Calculated properties

| compound | symmetry | case | method | remark | result |
|---|---|---|---|---|---|
| isolated neutral Na–Te atom pair | - | CM-frame energies, classical scattering off the repulsive wall of the lowest electronic state found | scalar-relativistic PBE0 | not checked against measurements; the basis may hold a barely bound electron too tightly | transport cross-section σtr at E = 3000 eV 0.514 Å² |
| alpha-Al2O3 | R-3c | C on Al's site next to interstitial O, charge -1, C1 symmetry, local vibrational mode: the 2nd highest of 3, mainly a stretch of O-C | r²SCAN | its lab check passed, but had no case like this | harmonic frequency 1195 cm-1; ω_harm (¹²C → ¹³C at the defect's C) 1170 cm-1; harmonic LVM frequency with the defect's ¹⁶O replaced by ¹⁸O 1192 cm-1; harmonic wavenumber after ¹⁶O → ¹⁸O isotopic substitution of one oxygen atom 1.34 Å from the defect's carbon 1174 cm-1 |